formula & symmetry & functional & hyperbolic bandwidth [eV] & absorptive part ε$_{2}$ of the interband dielectric function averaged from 800 to 2500 nm \\
\hline
Ba$_{2}$Pt$_{3}$AuGa$_{4}$ & P$\bar{4}$m2, tetragonal & r2SCAN meta-GGA & 0.00 & 40 \\
Ca2Ni3ZnAs4 & P-4m2 & r2SCAN meta-GGA & 0.00 & 29 \\
Ir$_{5}$In$_{7}$ & I4mm, tetragonal & r2SCAN meta-GGA & 0.00 & 40 \\
La4CuAu3 & Pmm2 & r2SCAN meta-GGA & 0.00 & 39 \\
ordered La$_{3}$PSe$_{0.5}$S$_{1.5}$ & C2/m, monoclinic & r2SCAN+rVV10 & 0.00 & 3.0 \\
Mn2Fe3Ga3 & Pmmm & r2SCAN meta-GGA & 0.00 & 36 \\
ZrNiZn$_{5}$ & P4/mmm, tetragonal & r2SCAN meta-GGA & 0.00 & 30 \\
Mg$_{5}$Pd$_{4}$Ga & P4/mmm, tetragonal & r2SCAN meta-GGA & 0.00 & 36 \\
SrAg$_{2}$Zn$_{9}$ & R$\bar{3}$m, rhombohedral & r2SCAN meta-GGA & 0.00 & 62 \\
SrCa$_{2}$Pt$_{2}$ & Cmc2$_{1}$, orthorhombic & r2SCAN meta-GGA & 0.00 & 32 \\
BaCuAl & P4/nmm, tetragonal & r2SCAN+rVV10 & 0.00 & 29 \\
Ca$_{3}$Pt$_{7}$Ga$_{2}$ & R$\bar{3}$m, rhombohedral & r2SCAN meta-GGA & 0.00 & 49 \\
SrNiPtGe2 & I-4m2 & r2SCAN meta-GGA & 0.00 & 20 \\
IrPd$_{2}$Al$_{4}$ & Cmmm, orthorhombic & r2SCAN meta-GGA & 0.00 & 27 \\
Ni2As & Cmc21 & r2SCAN meta-GGA & 0.00 & 44 \\
RhGa$_{5}$ & Cmcm, orthorhombic & r2SCAN meta-GGA & 0.00 & 36 \\
LaZnAl & Imma, orthorhombic & r2SCAN meta-GGA & 0.00 & 47 \\
Zr$_{3}$Co & Cmcm, orthorhombic & r2SCAN meta-GGA & 0.00 & 52 \\
Ni$_{6}$ZnGa$_{5}$ & Cmmm, orthorhombic & r2SCAN meta-GGA & 0.00 & 4.2 \\
Ba2Mg17 & R-3m & r2SCAN meta-GGA & 0.00 & 52 \\
Ca$_{4}$Mg$_{3}$Cu$_{2}$ & C2/m, monoclinic & r2SCAN meta-GGA & 0.00 & 33 \\
BaRhIrSi$_{2}$ & I$\bar{4}$m2, tetragonal & r2SCAN meta-GGA & 0.00 & 20 \\
Ta3Mo & Cmmm & r2SCAN meta-GGA & 0.00 & 31 \\
Ca2PdAl7 & P-4m2 & r2SCAN meta-GGA & 0.00 & 31 \\
Mg$_{5}$In$_{2}$Ga$_{2}$ & Cmce, orthorhombic & r2SCAN meta-GGA & 0.00 & 72 \\
DyNi4As2 & P42/mnm & r2SCAN meta-GGA & 0.00 & 40 \\
NbMo$_{8}$ & I4/mmm, tetragonal & r2SCAN meta-GGA & 0.00 & 28 \\
Y2Pd4InSn3 & P-4m2 & r2SCAN meta-GGA & 0.00 & 25 \\
Sr$_{2}$CaPt & Cmcm, orthorhombic & r2SCAN+rVV10 & 0.00 & 32 \\
Y$_{2}$Cu$_{3}$Zn$_{2}$ & C2/m, monoclinic & r2SCAN meta-GGA & 0.00 & 43 \\
Sc6CuP2 & P-62m & r2SCAN meta-GGA & 0.00 & 23 \\
CaScSe$_{2}$ & P4/nmm, tetragonal & r2SCAN meta-GGA & 0.59 & 7.4 \\